{"formula": "Y5Co2Al2", "sg": "Pbam", "xc": "PBE", "formation energy per atom [eV/atom]": -0.34}
{"formula": "LuTaO4 (lutetium tantalate)", "sg": "P-4m2", "xc": "PBE", "formation energy per atom [eV/atom]": -3.03}
{"formula": "Ge4Sb3Br3", "sg": "P21/m", "xc": "LDA", "remark": "doubtful: it includes the strain energy of another functional's geometry", "formation energy per atom [eV/atom]": -0.14}
{"formula": "ZrSnSe3Te", "sg": "P3m1", "xc": "PBE+D3(BJ)", "formation energy per atom [eV/atom]": -0.74}
{"formula": "SiC (silicon carbide)", "sg": "P3m1", "xc": "PET-OMat-S (machine-learned potential)", "formation energy per atom [eV/atom]": -0.06, "expt.": "SiC (phase not stated): formation enthalpy -15 kcal/mol (298 K)"}
{"formula": "Sc4In3N7", "sg": "R3m", "xc": "PBE", "formation energy per atom [eV/atom]": -0.94}
{"formula": "La2VAlO6", "sg": "P4/mmm", "xc": "PBEsol", "formation energy per atom [eV/atom]": -3.19}
{"formula": "ScPb2TaS6", "sg": "Fm-3m", "xc": "MACE-MPA-0 (machine-learned potential)", "formation energy per atom [eV/atom]": -0.79}
{"formula": "HfPtSSe3", "sg": "P3m1", "xc": "PET-MAD-S 1.6 (machine-learned potential)", "remark": "doubtful: it includes the strain energy of another functional's geometry", "formation energy per atom [eV/atom]": -1.07}
{"formula": "NbPtSe2Te2", "sg": "P3m1", "xc": "PBE", "remark": "doubtful: it includes the strain energy of another functional's geometry", "formation energy per atom [eV/atom]": -0.48}
{"formula": "ordered PbSnS1.5Te0.5", "sg": "Pmmm", "xc": "PET-OMat-S (machine-learned potential)", "formation energy per atom [eV/atom]": -0.40}
{"formula": "trirutile-type magnesium tantalate", "xc": "PBEsol", "formation energy per atom [eV/atom]": -2.96}